Calculated properties

According to GGA-PBEsol, anatase hafnia (remark: doubtful: it includes the strain energy of another functional's geometry) has an energy difference ΔE with respect to the fluorite structure of -4.75 meV per atom.

At the GGA-PBE level, m-zirconium dioxide (remark: doubtful: it includes the strain energy of another functional's geometry) shows an energy difference ΔE with respect to the fluorite structure of -70.04 meV per atom.